Calculated properties

crystal	system	theory	remark	isotropic 177Hf hyperfine splitting constant of the atom bearing the most spin density, in the +1 charge state [MHz]
near-interface oxygen vacancy in a-La<sub>2</sub>O<sub>3</sub>/a-HfO<sub>2</sub>	5.4 Å into the amorphous HfO2 from interface 1, at a site bonded to 3 Hf	HSE06 hybrid DFT	one site in one model; this method missed its lab check	97.3